bare Cu(111), surface Cu atom (bonded to 9 Cu, and to B of the adsorbate; level with the adsorbate-free surface's top heavy atom; one of 3 alike) beside reacted BI3 (split into BI (on Cu) and 2 × I (on Cu)), coverage 1.14 per nm² by r2SCAN on r2SCAN+rVV10 geometries (remark: other products may be lower) => ground-state Bader charge of Cu -0.01 e, QTAIM charge of Cu in the presence of the core hole, including the hole's charge 0.47 e, range (max − min) of Cu 2p3/2 shifts over like atoms in the initial-state approximation 0.10 eV
α-quartz silicon(IV) oxide, Cu$_{i}$–Al$_{Si}$ complex, charge 0, atom: Cu with 4 O at 1.96 to 2.45 Å, part of the defect by r²SCAN => ground-state Bader charge of Cu 0.70 e
cubic trimolybdenum silicide (Mo$_{3}$Si) (Pm$\bar{3}$n, cubic), copper diffusing by the vacancy mechanism, occupying the Mo lattice site, associated with a missing Mo atom by r²SCAN => Bader charge of Cu in the lowest-energy configuration -0.02 e, local magnetic moment on Cu in the most stable configuration 0 Bohr magnetons, ΔV$_{rel}$ (ground state) -7.5 Å³, shortest Cu-Si distance in the lowest-energy state 2.52 angstrom, shortest Cu-Mo distance in the lowest-energy state 2.76 angstrom